First-principles data

## La3As2O7Cl (P42/mnm, No. 136)
DFT-r2SCAN results
electron mass m* in the basal (ab) plane: 0.98 m_e
electron effective mass along [001]: 1.9 m_e

## PdVB (Cmcm, No. 63)
DFT-r2SCAN results
mean atomic volume: 11.0 Å³/atom

## UHgBr6 (P-1, No. 2)
r2SCAN+U results
magnitude of ms(U) with SOC: 1.84 μ_B

## AgNa4At5 (R-3m, No. 166)
r2SCAN + spin-orbit coupling results
valence-band spin splitting Δv: 0.00 meV
valence-band spin-splitting constant: 0.00 eV Å
SOC-induced conduction-band spin splitting: 0.00 meV
spin-splitting coefficient αCB: 0.00 eV Å